According to HSE06, a carbon-for-oxygen substitution neighboring an yttrium-for-zirconium substitution in HZO [Pc] (polar orthorhombic phase, Hf and Zr in alternate (001) planes, charge +2, spin 1/2, on the O site with 2 Hf and 2 Zr at a mean 2.19 Å, about C1 symmetry, nucleus: Zr with 6 O at 2.06 to 2.19 Å and 1 C at 2.34 Å, 2.34 Å from the atom with the most spin) (remark: the isotropic part is numerically unsure by about 3 MHz; the isotropic part lacks core polarization) has a ⁹¹Zr hyperfine interaction tensor eigenvalue closest to zero of 3.30 MHz, a zirconium-91 principal hyperfine coupling (intermediate in magnitude) of 8.46 MHz and a ⁹¹Zr hyperfine interaction tensor eigenvalue of greatest magnitude of -9.90 MHz.
According to HSE06, a silver-for-zirconium substitution in monoclinic zirconia (charge -2, spin 1/2, about C1 symmetry, nucleus: Zr with 7 O at 1.97 to 2.28 Å, 3.84 Å from the atom with the most spin) (remark: hardly checked against measurements for such a metal; the isotropic part is numerically unsure by about 3 MHz; the isotropic part lacks core polarization) has a ⁹¹Zr hyperfine interaction tensor eigenvalue closest to zero of -3.56 MHz, a zirconium-91 principal hyperfine coupling (intermediate in magnitude) of -3.92 MHz and a ⁹¹Zr hyperfine interaction tensor eigenvalue of greatest magnitude of -7.40 MHz.